Task: estimate the ωB97X-D3(BJ) result for the gas-phase oxidative addition Cu(acac) + CH3CH2I → Cu(C2H5)(acac)I (acac: acetylacetonate).
Answer: C–I distance in the product (broken bond) 2.96 Å, residual C···I Mayer bond order in the product after cleavage of that bond 0.18, length of the newly formed Cu–C bond in the product 1.97 Å, Mayer bond order of the new Cu-C bond in the product 0.79, length of the newly formed Cu–I bond in the product 2.42 Å and Mayer bond order of the new Cu-I bond in the product 0.93

Task: estimate the ωB97X-D3(BJ) result for the pre-reactive complex for the oxidative addition reaction Pt(PF3)3 + CH3CH2I → Pt(C2H5)I(PF3)3 in the gas phase (2S+1 = 1).
Answer: length of the C–I bond that is cleaved in the reaction 2.13 Å, Mayer bond order (MBO) of the C–I bond cleaved during the reaction 1.00, r(Pt–C) for the bond made in the reaction 3.81 Å, Mayer bond order of the Pt–C bond formed in the reaction 0.00, r(Pt–I) for the bond made in the reaction 2.74 Å and Mayer bond order of the Pt–I bond formed in the reaction 0.39